Simulation summary

[r2SCAN meta-GGA] Nb2Rh9Zn (space group P4/mmm, No. 123): colour parameter L* = 84, redness (a*) = 2, b* (CIELAB color) = -2, CIELAB chroma C* = 3